First-principles data

Calculations on an O atom (neighbours Ga at 1.85 Å (which has 4 O), In at 2.13 Å (5 O), In at 2.22 Å (6 O)) in InGaZnO₄ with an amorphous structure (defect-free, quenched sample 1, rearranged to a lower-energy structure, broadened by 1 eV, energy axis aligned to the experimental ZnO peak) with r2SCAN with half a core hole (remark: not checked against measurements; a learned potential made the glass) yield an oxygen K-edge photoabsorption cross section at peak 1 of 3 of 1.20 Mb, an O K-edge XAS peak cross-section (peak 2 of 3) of 0.94 Mb and an O K-edge XAS peak height (absolute cross section, 3rd of 3 peaks) of 0.69 Mb.